## gas-phase dissociative ionization e⁻ + BEt3 → BEt2⁺ + C2H5 + 2 e⁻
CCSD(T)//ωB97X-D3(BJ) results
remark: not checked against measurements
thermochemical threshold energy at 0 K: 10.19 eV

## single Mn adatom on clean TiN(100)
r²SCAN+rVV10 results
remark: this method missed its lab check on metal adatoms; the program warned about an electronic state
adsorption energy from the free atom (negative if bound): -1.601 eV

## SiMe3(NHSiMe3) adsorbed on Ge(100)-(2×1), with one H on each dimer atom, coverage 0.78 per nm², intact
r²SCAN+rVV10 results
shortest nonbonded distance from adsorbate H to surface Ge: 3.10 Å

## the aqueous cleavage of the Si-N bond of Si(NH2)F2-N(SiH3)2 (a cluster model of silicon nitride) by HF, 3 further explicit waters, etchant at 1 mol/L, associative path
ωB97M-V/SMD//B3LYP-D4 results
remark: this method missed its lab check
electronic energy of the reactant complex relative to the separated reactants: -24.0 kJ/mol
electronic energy of the first transition state relative to the separated reactants (Si-F forms and 4 H transfers): -18.8 kJ/mol
electronic energy of the first intermediate relative to the separated reactants (adduct): -105.5 kJ/mol
electronic energy of the second transition state relative to the separated reactants (Si-O forms): -91.1 kJ/mol
electronic energy of the second intermediate relative to the separated reactants (adduct): -123.0 kJ/mol
electronic energy of the third transition state relative to the separated reactants (3 H transfers): -81.1 kJ/mol

## gaseous HfI⁺, singlet, cation of: hafnium monoiodide
r²SCAN-D4//ωB97X-D3(BJ) results
electronic energy of the triplet relative to the singlet: 0.06 eV

## gas-phase dissociation InEt(hmds)⁺ → InEt⁺ + hmds, hmds: bis(trimethylsilyl)amido
ωB97M-V//ωB97X-D3(BJ) results
remark: not checked against measurements
dissociation energy at 0 K: 3.47 eV

## isolated neutral Na–Xe atom pair, lowest electronic state found, the interaction energy over the bare nuclei's repulsion
scalar-relativistic r²SCAN results
remark: not checked against measurements; the basis may hold a barely bound electron too tightly
screening function (0.35 Å apart): 0.123

## a-InGaZnO4 model prepared by cooling at 3 K/ps, O atom (of a hydroxyl; neighbours Zn at 1.97 Å (which has 4 O), In at 2.12 Å (6 O); H at 0.971 Å; 0.97 Å from the defect) at interstitial H (charge +1; as a hydroxyl; nearest metals Zn at 2.4 Å, In at 2.7 Å, Zn at 2.9 Å, Ga at 3.0 Å and Zn at 3.0 Å)
HSE06 ΔSCF on r²SCAN geometries results
remark: a learned potential made the glass; includes a lasting rearrangement of the glass; without the cell's charged background, about 0.2 eV higher per unit of positive charge
core-level O 1s binding-energy shift (relative to its element's mean in the defect-free film): 1.14 eV